Compound & Case & Functional & Median speed (heat carriers along the worst direction) [km/s] & Median lifetime (heat carriers along the worst direction) [ps] \\
\hline
monoclinic chromium(III) chloride & at a temperature of 600 K & r²SCAN+U+rVV10 & 1.5 & 7.7 \\